Calculated properties

monoclinic SnSTe [C2], neutral point defect Hᵢ, 24 atoms per supercell, pure elements as reference by r2SCAN+SOC (remark: doubtful: it includes the strain energy of another functional's geometry) -> ΔE_f 0.12 eV
BeZnS2 [I-42d], neutral S vacancy, 32-atom cell, from the pure elements by r²SCAN -> ΔE_f 4.02 eV
rhombohedral HfSnS₂ [R3̄m], neutral point defect Va_S, 36 atoms per supercell, pure elements as reference by HSE (remark: doubtful: it includes the strain energy of another functional's geometry) -> ΔE_f 3.62 eV
Mg5Au6Ga [C2/m], neutral Ga-on-Mg antisite (next to 8 Au), 24-atom cell, from the pure elements by HSE (remark: doubtful: it includes the strain energy of another functional's geometry) -> ΔE_f 1.02 eV
Cs2NbBr2I4 [I4/mmm], neutral Nb vacancy, 36-atom cell, from the pure elements by HSE (remark: doubtful: it includes the strain energy of another functional's geometry) -> ΔE_f 4.47 eV
monoclinic La₄SnPTe₂ [P2/m], neutral point defect Te_Sn, 32 atoms per supercell, pure elements as reference by HSE (remark: doubtful: it includes the strain energy of another functional's geometry) -> ΔE_f -1.83 eV
Sc3In3Ga2N8 [C2/m], neutral Ga-on-In antisite (site 1 of 2), 48-atom cell, from the pure elements by r2SCAN+D3(BJ)-ATM -> ΔE_f -0.52 eV
trigonal TaPt₂SSe₅ [P3m1], neutral point defect Taᵢ, 36 atoms per supercell, pure elements as reference by mBEEF (remark: doubtful: it includes the strain energy of another functional's geometry) -> ΔE_f 1.05 eV
Zr2Ti6Si7Ge [Cm], neutral Si vacancy (site 1 of 5), 32-atom cell, from the pure elements by GGA-PBEsol -> ΔE_f 2.89 eV
monoclinic CrTe₂I [C2/m], neutral point defect I_Te (next to 1 Cr and 2 Te), 24 atoms per supercell, pure elements as reference by HSE06+D3(BJ) (remark: doubtful: it includes the strain energy of another functional's geometry) -> ΔE_f 0.47 eV
tetragonal Li₂BaAs₂ [I4/mmm], neutral point defect Va_Li, 45 atoms per supercell, pure elements as reference by HSE (remark: doubtful: it includes the strain energy of another functional's geometry) -> ΔE_f 1.77 eV
tetragonal Ti₄Mo₃Al₉ [P4/mmm], neutral point defect Va_Ti (site 3 of 3), 32 atoms per supercell, pure elements as reference by vdW-DF-cx (remark: doubtful: it includes the strain energy of another functional's geometry) -> ΔE_f 1.73 eV